First-principles data

a near-interfacial N-centered dangling bond (back-bond atoms: 2 Si) in a nitrided-SiO2-on-Si(001) structure (2.0 Å into the amorphous SiO2 from interface 2) was studied in r2SCAN (remark: one site in one model; shallow levels aren't counted), where its Fermi-level-independent charge state within the band gap of Si equals -1 e.
Within HISS, a Si dangling bond (backed by two Si and one O) with As in place of the Si near the interface of HfO2/SiO2 on Si(001) (0.6 Å into the Si from interface 1, the upper (001) face of Si against SiO2) (remark: one site in one model; shallow levels aren't counted) is found to have a Fermi-level-independent charge state within the band gap of Si of 0.00 e.
Within r2SCAN, a Si dangling bond (backed by three Si, a centre of the Pb family) with P in place of the Si near the interface of Si(001)/Si4O5N2 interface (0.9 Å into the Si from interface 1) (remark: one site in one model; shallow levels aren't counted) is found to have a Fermi-level-independent charge state within the band gap of Si of 0.00 e.